crystal, case, theory, remark, result
wurtzite AlN with Sr on 12.5% of the cation sites and Si on 12.5% of the cation sites, "stress-free, one quasi-random Al36Sr6Si6N48 cell, lowest unconstrained path found for polarization reversal in 48 formula units", DFT-r2SCAN, not checked against measurements, switching barrier 55.5 meV per formula unit
polar Pca2₁ Hf0.5Zr0.5O2 containing Lu on 6.25% of cation sites together with compensating O-site vacancies on 1.56% of O sites, "(001) film with εxx = εyy = 0% in the film plane, one Hf15Zr15Lu2O63 SQS supercell, all polar units switched together via the tetragonal phase", DFT (LDA), not checked against measurements, "switching barrier 41.9 meV per formula unit; energy of the reversed state relative to the start, with the dopants left in place 9.8 meV per formula unit; spontaneous polarization (half the charge switched along c) 51.9 μC/cm²"
wurtzite-structure GaN with 4.17% of its cation sites occupied by Cr, "stress-free, single Ga46Cr2N48 special quasirandom structure, lowest-barrier path found without constraints for polarization reversal in 48 formula units", r2SCAN+rVV10, not checked against measurements, switching barrier 112.3 meV per formula unit
wurtzite AlN with 8.33% Mg and 8.33% Hf on the cation sublattice, "biaxially strained (-1%) (0001) film, single Al40Mg4Hf4N48 SQS, coherent polarization reversal through the layered hexagonal phase", DFT-PBEsol, not checked against measurements, "switching barrier 361.4 meV per formula unit; energy of the reversed state relative to the start, with the dopants left in place 5.4 meV per formula unit; spontaneous polarization (half the charge switched along c) 128.8 μC/cm²"
wurtzite GaN with 16.7% Ca and 16.7% Zr on the cation sublattice, "biaxially strained (+2%) (0001) film, single Ga32Ca8Zr8N48 SQS, coherent polarization reversal through the layered hexagonal phase", DFT-PBEsol, not checked against measurements, "switching barrier 224.3 meV per formula unit; energy of the reversed state relative to the start, with the dopants left in place -2.6 meV per formula unit; spontaneous polarization (half the charge switched along c) 102.8 μC/cm²"
wurtzite GaN with 12.5% Sr and 12.5% Sn on the cation sublattice, "stress-free, single Ga36Sr6Sn6N48 special quasirandom structure, collective polarization reversal through the hexagonal-BN-like intermediate", DFT (LDA), not checked against measurements, "switching barrier 370.0 meV per formula unit; energy of the reversed state relative to the start, with the dopants left in place -6.2 meV per formula unit; spontaneous polarization (half the charge switched along c) 122.9 μC/cm²"
polar orthorhombic (Pca21) ZrO2 with Tb on 6.25% of the cation sites and compensating vacancies on 1.56% of the O sites, "stress-free, one quasi-random Zr30Tb2O63 cell, uniform polarization reversal through the tetragonal structure", DFT-r2SCAN, not checked against measurements, "switching barrier 26.7 meV per formula unit; energy of the reversed state relative to the start, with the dopants left in place 13.5 meV per formula unit; spontaneous polarization (half the charge switched along c) 46.3 μC/cm²"
wurtzite AlN with 8.33% Ca and 8.33% Zr on the cation sublattice, "(0001)-oriented film at 0% biaxial strain, single Al40Ca4Zr4N48 special quasirandom structure, lowest unconstrained polarization-switching path found for 48 formula units", HSE06 on r2SCAN+rVV10 geometries, not checked against measurements, switching barrier 74.5 meV per formula unit
"Sc,H-codoped polar orthorhombic ZrO2 (Pca2₁) with Sc on 3.12% of cation sites and H on 1.56% of anion sites", "no applied stress, Zr31ScO63H quasirandom supercell (one configuration), homogeneous reversal via polar-spacer layer interchange", DFT-r2SCAN, not checked against measurements; another path to the same state is lower, switching barrier 84.5 meV per formula unit
polar orthorhombic (Pca21) Hf0.5Zr0.5O2, "(101) film at +3% biaxial strain, one quasi-random Hf16Zr16O64 cell, uniform polarization reversal with oxygen crossing the cation planes, through Pbcm", DFT-PBEsol, not checked against measurements, switching barrier 195.5 meV per formula unit; spontaneous polarization (half the charge switched along c) 73.8 μC/cm²
polar orthorhombic (Pca21) Hf0.5Zr0.5O2 with Zn on 3.12% of the cation sites and compensating vacancies on 1.56% of the O sites, "(001) film at +2% biaxial strain, one quasi-random Zr16Hf15ZnO63 cell, uniform polarization reversal with the polar and spacer layers swapping roles", HSE06 on r2SCAN+rVV10 geometries, "not checked against measurements; the path passes a structure below both polar states; may be too low, as this method's own top may lie elsewhere", switching barrier 10.4 meV per formula unit
"Sc,P-codoped polar orthorhombic HfO2 (Pca2₁) with 9.38% Sc and 9.38% P on the cation sites", "no applied stress, one quasirandom Hf26Sc3P3O64 supercell, single-domain homogeneous reversal, Pbcm-mediated, O crossing from one side of the cation planes to the other", r2SCAN+rVV10, not checked against measurements, "switching barrier 152.8 meV per formula unit; energy of the reversed state relative to the start, with the dopants left in place 7.4 meV per formula unit; spontaneous polarization (half the charge switched along c) 75.7 μC/cm²"
wurtzite ZnO with aluminum substituted on 12.5% of cation sites and a compensating cation-vacancy concentration of 6.25% of cation sites, "stress-free, single Zn39Al6O48 special quasirandom structure, lowest-barrier path found without constraints for polarization reversal in 48 formula units", DFT-PBEsol, not checked against measurements, switching barrier 29.0 meV per formula unit
polar Pca2₁ HfO2 containing Gd on 6.25% of cation sites together with compensating O-site vacancies on 1.56% of O sites, "(001)-oriented film at +3% biaxial strain, single Hf30Gd2O63 special quasirandom structure, lowest unconstrained polarization-switching path found for 32 formula units", DFT (LDA), not checked against measurements; the path passes a structure below both polar states; its saddle is one of uniform reversal, switching barrier 25.2 meV per formula unit
wurtzite AlN with Zn on 16.7% of the cation sites and Hf on 16.7% of the cation sites, "(0001) film at -2% biaxial strain, one quasi-random Al32Zn8Hf8N48 cell, lowest unconstrained path found for polarization reversal in 48 formula units", r2SCAN+rVV10, not checked against measurements, switching barrier 73.2 meV per formula unit
polar orthorhombic (Pca21) Hf0.5Zr0.5O2 with Ba on 3.12% of the cation sites and compensating vacancies on 1.56% of the O sites, "(001) film at -3% biaxial strain, one quasi-random Zr16Hf15BaO63 cell, lowest unconstrained path found for polarization reversal in 32 formula units", DFT (LDA), not checked against measurements; the path passes a structure below both polar states, switching barrier 25.4 meV per formula unit